First-principles data

Mg-doped, O-deficient tetragonal Hf0.5Zr0.5O2 (P42/nmc) with Mg on 6.25% of cation sites and compensating vacancies on 3.12% of O sites, ε_xx = ε_yy = 0% referred to the polar phase's (001) plane, this phase's own lowest-energy orientation, one SQS realization, Hf15Zr15Mg2O62 by r2SCAN+rVV10 -> average length of bonds to Mg 2.049 angstrom